Computed values

| crystal | symmetry | theory | result |
|---|---|---|---|
| tetragonal Ca5Ag2Bi | I4/mcm | DFT-r2SCAN | Ca 3d contribution to N(EF) in states per eV per Ca atom 0.46; Ag 4d contribution to N(EF) in states per eV per Ag atom 0.022; Bi 6s contribution to N(EF) in states per eV per Bi atom 0.009; Bi 6p contribution to N(EF) in states per eV per Bi atom 0.13 |
| ScTi2Al | Cmcm | DFT-r2SCAN | net magnetization 0.00 μB/atom |
| Zr6NiAl2 | P-62m | DFT-r2SCAN | zirconium 4d occupation number per atom 3.1; mean energy of the filled zirconium 4d states measured from the Fermi level -1.46 eV; nickel 3d occupation number per atom 8.7; mean energy of the filled nickel 3d states measured from the Fermi level -2.65 eV; aluminum 3p occupation number per atom 2.4; mean energy of the filled aluminum 3p states measured from the Fermi level -1.93 eV |
| orthorhombic TiIn | Pnma | DFT-r2SCAN | calculated energy band gap 0.00 eV |
| Na2LiCuF6 | P21/c | DFT-r2SCAN | energy above the convex hull 0.0 meV/atom; cohesive energy of the solid 3.86 eV atom⁻¹; volumetric mass density 3.57 g/cm³ |
| cubic Cs2NaLuAt6 | Fm-3m | r2SCAN+rVV10 | NN Lu–At separation 3.03 angstrom; NN Na–At separation 3.14 angstrom; NN Cs–At separation 4.37 angstrom |
| tetragonal VNiGa2 | P4/mmm | DFT-r2SCAN | gallium 4p occupation number per atom 2.4; mean energy of the filled gallium 4p states measured from the Fermi level -4.32 eV |
| orthorhombic SrPd4B | Pnma | DFT-r2SCAN | palladium 4d occupation number per atom 9.3; mean energy of the filled palladium 4d states measured from the Fermi level -3.00 eV; boron 2p occupation number per atom 2.3; mean energy of the filled boron 2p states measured from the Fermi level -4.55 eV |
| orthorhombic La3YGe2 | Immm | DFT-r2SCAN | average net Bader charge per La atom 1.04 e; average net Bader charge per Y atom 1.01 e; average net Bader charge per Ge atom -2.06 e |
| orthorhombic Cs2PdClF3 | Amm2 | DFT-r2SCAN | electron DOS effective mass 6.2 m_0; 300 K effective density of conduction-band states NC 3.9e+20 cm⁻³; splitting between the lowest and second-lowest conduction bands 2.94 eV; effective mass (holes) 3.4 m_0; valence-band density-of-states effective mass 11 m_0; valence band effective density of states Nv at 300 K 9.2e+20 cm⁻³ |
| triclinic RbS3 | P-1 | r2SCAN+rVV10 shifted to the HSE06 gap | photon energy at which the direct absorption coefficient reaches 10 μm⁻¹ 1.60 eV; ideal solar cell efficiency for a 0.5 μm thick absorber with direct absorption only 30.9 % |
| Li15(NH)7(NH2) | Pc | DFT-r2SCAN | NN N–H separation 1.02 angstrom; NN Li–N separation 1.95 angstrom |
| Ba2Ca2BiSbN | I4mm | r2SCAN+rVV10 | NN Ca–N separation 2.49 angstrom; NN Ba–N separation 2.83 angstrom; NN Ca–Sb separation 3.33 angstrom; NN Ca–Bi separation 3.38 angstrom |
| orthorhombic Sc6Pt2In | Immm | DFT-r2SCAN | Im ε_inter at ħω = 0.5 eV 54; Im ε_inter at ħω = 0.75 eV 38; Im ε_inter at ħω = 1 eV 39; Im ε_inter at ħω = 1.25 eV 34; Im ε_inter at ħω = 1.5 eV 27; Im ε_inter at ħω = 2 eV 16 |
| trigonal BiScIrO6 | P-31c | r2SCAN shifted to the HSE06 gap | calculated onset–gap separation (E_onset − E_gap) 0.13 eV; photon energy at which the direct absorption coefficient reaches 10 μm⁻¹ 1.03 eV; direct absorption coefficient at 589 nm 28 per μm; ideal solar cell efficiency for a 0.5 μm thick absorber with direct absorption only 17.1 % |
| hexagonal ScO | P63/m | DFT-r2SCAN | ρλ product along the least favorable axis 267 ×10⁻¹⁶ Ω m² |
| Li3CrPu2S6 | C2/m | DFT-r2SCAN | electron band mass 3.40 m_0 |
| monoclinic CsRbSn2Cl6 | C2/c | r2SCAN+rVV10 | NN Sn–Cl separation 2.50 angstrom; NN Rb–Cl separation 3.36 angstrom; NN Cs–Cl separation 3.41 angstrom |
| CsFe(SO4)2 | P-3 | r2SCAN+U | bulk/shear modulus ratio 1.27; longitudinal elastic wave velocity (vl) 4.17 km s⁻¹; shear sound velocity 2.58 km s⁻¹; average sound velocity 2.85 km s⁻¹; Debye temperature θD 341 K; theoretical minimum κL 0.84 W m⁻¹ K⁻¹ |
| tetragonal YFeGa5 | P4/mmm | DFT-r2SCAN | mean Bader basin volume V_Bader of Y 14.9 Å^3; mean Bader basin volume V_Bader of Fe 13.6 Å^3; mean Bader basin volume V_Bader of Ga 18.7 Å^3 |
| Na3AmBi2 | P-3m1 | r2SCAN+rVV10 | DOS at EF with SOC 0.55 per eV per atom |
| tetragonal RaCu2S2 | I4/mmm | r2SCAN shifted to the HSE06 gap | index of refraction at 589 nm for light polarized perpendicular to the c-axis 2.82; refractive index n in the crystallographic c direction at λ = 589 nm 2.96 |
| orthorhombic Fe3RuIr4 | Pmma | DFT-r2SCAN | DOS at EF with SOC 0.72 per eV per atom; atomisation energy per atom including spin-orbit effects 5.78 eV atom⁻¹ |
| orthorhombic Ba2SbO5 | Pnma | DFT-r2SCAN | μ0M 0.092 T; spin polarization of the density of states at the Fermi level -100 % |